formula; symmetry; theory; result
Sr5Ga2; C2/c; r²SCAN; "elastic stiffness C11 33.8 GPa; elastic stiffness C12 12.4 GPa; elastic stiffness C13 11.4 GPa; elastic stiffness C22 30.0 GPa; elastic stiffness C23 18.0 GPa; elastic stiffness C33 28.6 GPa"
SrZnGa2Si; Imm2; r²SCAN; cell volume per atom 20.0 Å3/atom
V5Ru6Pt; Immm; r²SCAN; density of electronic states at εF 0.76 per eV per atom
FeZn2Ga; I4/mmm; r²SCAN; "ε2^inter(0.5 eV) 28; ε2^inter(0.75 eV) 29; ε2^inter(1 eV) 40; ε2^inter(1.25 eV) 42; ε2^inter(1.5 eV) 31; ε2^inter(2 eV) 30"
La2CuIrO6; C2/m; r²SCAN+U; magnetization M 0.00 μB/atom
AgMnTe3; C2/c; r²SCAN+rVV10; density of states at the Fermi level with spin-orbit coupling 0.42 per eV per atom
Cs2B12Br12; R-3; r²SCAN+rVV10; "in-plane electron effective mass m*ab 0.67 m₀; electron m* (∥ c) 0.53 m₀"
CsCuPo; C2/m; r²SCAN+rVV10 shifted to the HSE06 gap; "principal index of refraction at λ = 589 nm with vibration direction 32° from c 2.35; index of refraction along b at a wavelength of 589 nm 3.06; refractive index at 589 nm in a direction 46° from the a axis 3.10"
Zr2Pd2Zn; P4/mbm; r²SCAN; incompressibility 138 GPa
La2Pt7Ga12; P-6; r²SCAN; "shear modulus 41.3 GPa; elastic modulus (E) 112 GPa; Poisson ratio (ν) 0.35; density 11.3 g/cm3; bulk modulus 125 GPa; AU 0.10"
CaPtInSn; Amm2; r²SCAN; "elastic stiffness C11 106 GPa; elastic stiffness C12 78.5 GPa; elastic stiffness C13 44.4 GPa; elastic stiffness C22 136 GPa; elastic stiffness C23 45.1 GPa; elastic stiffness C33 121 GPa"
C9H16N2O6; Cc; r²SCAN+rVV10; calculated energy band gap 5.22 eV
Ni6IrPd; P4/mmm; r²SCAN; average interband dielectric loss factor ε″ over the 800–2500 nm band 52
Ag2GeTeO6; P-31c; r²SCAN shifted to the HSE06 gap; "calculated E_onset − Eg 0.81 eV; energy at which direct absorption first reaches 10 per micrometre 4.11 eV; optical absorption coefficient for vertical transitions at a wavelength of 589 nm 0.35 per μm; theoretical maximum power conversion efficiency of a 0.5 μm thick solar cell from direct absorption 12.9 %"
Fe2AuAl; P4mm; r²SCAN; "magnetic polarization J 1.11 T; spin polarization P at the Fermi energy -16 %"
La3Zn4In4; Immm; r²SCAN; "number of electrons in occupied 5s states per In atom 1.2; occupied In 5s band center relative to the Fermi level -5.75 eV; number of electrons in occupied 5p states per In atom 2.5; occupied In 5p band center relative to the Fermi level -2.50 eV"